DFT results

Task: estimate the ωB97X-D3(BJ) result for gaseous As(OMe)⁻ (doublet, anion of: methoxoarsenic).
Answer: arsenic–oxygen distance 1.861 Å

Q: What does r2SCAN+rVV10 give for the etch step CHF3(g) → CHF (on 1 N) + 2 F (each on 1 Si), with the surface's Si-N parted (CHF3 breaking its C-F bond) on clean (0001) face of beta-Si₃N₄ (cell area 1.50 nm²) (remark: the surface is metastable, as it has a lower form)?
A: The zero-point correction to the activation barrier (from the start of the path) is -0.05 eV, the zero-point energy correction to the TS energy with respect to the isolated reactants is -0.03 eV and the ZPE(product) − ZPE(separated reactants) is 0.00 eV.

Q: What does PBE0-D3(BJ)/SMD//B3LYP-D4 with no outer waters give for the aqueous conversion of [MoO2(C4H4O6)(OH)(H2O)]⁻ (distorted octahedral, singlet, ligand bound by 1 alcohol O and 1 carboxyl O, protonated at alcohol O and carboxyl O) to [MoO2(C4H4O6)(OH)]⁻ (octahedral, singlet, ligand bound by 1 alcohol O and 2 carboxyl O, protonated at alcohol O and carboxyl O) (balanced by liquid water; ligand, in any protonation state: L-tartrate) (remark: not checked against measurements)?
A: The standard Gibbs free energy change at 25 °C is -3.3 kJ/mol.

Task: estimate the transition-state theory on r2SCAN+rVV10 result for the reaction Mo(cht)(CO)3 → Mo(cht)(CO)2* + CO (Mo(cht)(CO)3 = tricarbonyl(cycloheptatriene)molybdenum) at a full inhibitor layer of butylphosphonic acid (bound by BuPO3H2 + OH* → PC4H10O3* + H2O; 3.4 per nm²) on amorphous SiO₂ with 4.1 OH/nm² (lateral cell area 1.45 nm², under 10 Pa of gas) (remark: not checked against measurements; from a constrained structure, not a true saddle; one patch of a glass that a learned potential made; the final products' energy is unknown; the slab has a lower form; with estimated vibrations).
Answer: log10 of the net rate per site in s⁻¹ at 150 °C, ignoring competing reactions -39.0, log10 of the net rate per site in s⁻¹ at 250 °C, ignoring competing reactions -31.8 and log10 of the net rate per site in s⁻¹ at 350 °C, ignoring competing reactions -26.8

Task: estimate the RPBE result for a Si-vacancy complex in molybdenum (space group Im3̄m) (lowest-energy structure on the migration pathway) (remark: a rival form or path lies close; the same calculation in PBEsol missed its lab check).
Answer: defect relaxation volume -8.9 Å3

Q: What does r2SCAN+rVV10 give for a surface Ni atom (bonded to 4 Si, and to P of the adsorbate; 0.2 Å above the adsorbate-free surface's top heavy atom) beside intact adsorbed PH3 on clean NiSi(010) surface (indexed in Pnma with b as the shortest axis) (coverage = 0.89/nm2) (remark: the thin slab distorts; the surface is metastable, as it has a lower form; at best metastable, as a reacted form is lower)?
A: The distance from Ni to its nearest bonded Si neighbour is 2.25 Å, the longest Ni–Si bond length is 2.36 Å and the substrate–adsorbate bond distance d(Ni–P) is 2.18 Å.

Q: What does DFT (r2SCAN) give for the 90-degree Shockley partial in boron nitride (space group F4̄3m) (slip vector 1/6⟨112⟩ on (111), dislocation line ∥ ⟨110⟩, minimum-energy core of those found, 12 Å between the two cores of the dipole) (remark: not checked against measurements)?
A: The minimum bond angle at the N core is 100 deg, the θ_max at the N core is 120 deg, the lower bound of the signed atomic volume change (Voronoi, vs. bulk) at the nitrogen core is -5.6 % and the upper limit of the per-atom Voronoi volume change with respect to the perfect crystal, N core is 11.0 %.

Task: estimate the DFT (r2SCAN) result for a substitutional Cu dopant in zirconium (space group P6₃/mmc).
Answer: Cu magnetic moment 0.0 Bohr magnetons, defect relaxation volume -13.1 Å3 and shortest Cu-Zr interatomic distance 3.10 Å

Q: What does harmonic transition-state theory on rev-vdW-DF2 give for the reaction EtCpH* → (EtCp)* + H* on Ru(10-11) (EtCpH: 1-ethylcyclopentadiene) (remark: this method missed its lab check on barriers)?
A: The log10 k_f(200 °C) in s⁻¹ is 11.0, the log10 k_f(300 °C) in s⁻¹ is 11.5, the log10 k_f(400 °C) in s⁻¹ is 11.8, the log₁₀(k_−1/s⁻¹), reverse step, per site with θ = 1 for each reacting adsorbate, T = 300 °C is 4.7 and the base-10 logarithm of the reactive sticking coefficient at 300 °C is 0.0.

Task: estimate the transition-state theory on r2SCAN+rVV10 result for MoCl5 adsorbed on a full inhibitor layer of ethanol (bound by EtOH + OH* → C2H5O* + H2O; 4.1 per nm²), less one molecule per cell, on amorphous TiO₂ with 4.1 OH/nm² (lateral cell area 1.46 nm², under 10 Pa of gas) (remark: not checked against measurements; one patch of a glass that a learned potential made; with estimated vibrations).
Answer: log10 of the equilibrium fractional coverage by the intact molecule at 400 °C, ignoring reactions -3.7

Task: estimate the r2SCAN+rVV10//rev-vdW-DF2 result for CH₃C(O)₂CHC(CH₂)O* + O* → CH₃C(O)₂CC(CH₂)O* + OH* on Rh(211) (remark: not checked against measurements; the slab's lower magnetic state isn't used).
Answer: ΔE_rxn (species adsorbed separately) -0.09 eV

Task: estimate the hybrid DFT (HSE06) result for the Mn interstitial adjacent to a substitutional B dopant in diamond cubic elemental silicon (ground-state configuration in each charge state).
Answer: ΔE_f (q = 0) at a hydrostatic volume change ΔV/V_0 = -1.5% -96 meV, ΔE_f (q = 0) at a hydrostatic volume change ΔV/V_0 = +1.5% 91 meV, strain-induced change in formation energy of the defect in charge state 0, most favourable orientation, (001) biaxial strain of -2% -192 meV, strain-induced change in formation energy of the defect in charge state 0, most favourable orientation, (001) biaxial strain of +2% 117 meV, ΔE_form (-1% strain, uniaxial stress ∥ [110], q = 0, most stable orientation) -51 meV and ΔE_form (+1% strain, uniaxial stress ∥ [110], q = 0, most stable orientation) 17 meV